Calculated properties

[RPBE//r2SCAN+rVV10] Ge(100)-(2×1) with one OH and one H per dimer, all OH on the same side of the dimer row, reaction O-H* + TiCl4 → O-TiCl3* + HCl (first ligand exchange), 1.28 nm² slab cell (remark: r2SCAN+rVV10 missed its lab check on barriers): activation barrier relative to the adsorbed state = 0.63 eV, energy of the transition state above the separated reactants = 0.83 eV, energy barrier of the reverse surface reaction, from adsorbed products = 0.42 eV, overall reaction barrier, maximum energy rise from any state to a subsequent state, including product desorption = 0.83 eV
[RPBE//r2SCAN+rVV10] α-cristobalite SiO2(101) with 4.9 single silanols per nm², etch step (*O)2GeF2 + HF(g) + H2O(g) → (*O)GeF3 + *OH + H2O(g) (HF breaking the Ge-O back bond, with H2O as the proton's relay; once the site has reacted with 1 HF; Ge in place of the reacting Si atom), 1.63 nm² cell (remark: r2SCAN+rVV10 missed its lab check on barriers; the saddle may be that of another motion): activation barrier relative to the adsorbed reactants = 1.40 eV, ΔE_TS vs. isolated reactants = 0.57 eV, backward activation energy E_a,b (adsorbed products as reference) = 1.05 eV, effective barrier (largest energy rise from an earlier to a later state along the pathway, including desorption) = 1.40 eV